Task: estimate the RPBE//rev-vdW-DF2 result for CH₃CH₂CH₃(ads) → CH₃CH₂CH₂(ads) + H(ads) on Si-terminated Mo₃Si(110) (remark: not checked against measurements).
Answer: ΔE_rxn (species adsorbed separately) 0.48 eV

Task: estimate the HSE06 at r2SCAN's lattice result for a nitrogen-on-oxygen substitution (NO) in InGaZnO₄ in No. 10 (Ga and Zn ordered in rows, charge 0, Cs symmetry, atom: the defect's N, with 2 Ga and 1 Zn as neighbours).
Answer: Einstein wavenumber ν̃_E in the stiffest direction with the remaining atoms held fixed 641 cm-1

Q: What does ωB97M-V//ωB97X-D3(BJ) give for the initial complex of PtF₆ with AlH(CH₃)₂ on the gas-phase ligand-exchange pathway to PtHF₅ + Al(CH₃)₂F (2S+1 = 3) (remark: not checked against measurements; strong spin-orbit coupling is left out)?
A: The ΔH(298 K) relative to separated reactants is -528.2 kJ/mol.

Q: What does r2SCAN+rVV10 give for an antipolar Pbca HfO₂ (001) slab in vacuum (6 cation layers) (indices for (a, b, c) = (10.0, 5.2, 5.0) Å, 2 H₂O(ads) per 52 Å² on each side) (remark: the same calculation in HSE06 missed its lab check; sensitive to the arrangement of H; the k-mesh can miss a band edge)?
A: The bulk-referenced ionization potential on the side with the higher vacuum level is 7.52 eV and the bulk-referenced IP of the surface with the lower vacuum energy is 7.13 eV.